Computed values

chromium copper selenide (CrCuSe4) (space group P2/m); PBEsol; volume: 19.6 Å³/atom
magnesium niobium antimonide (MgNbSb) (space group P4/nmm); MS-B86bl; volume: 21.5 Å³/atom
In2Ga4NP4As (space group P1); GAM; volume: 21.5 Å³/atom
Ag2InGaTe4 (space group I-42m); WC; volume: 31.3 Å³/atom